K<sub>3</sub>BSe<sub>3</sub> (C2/c, #15) | HSE06 hybrid DFT | computed bandgap energy 3.15 eV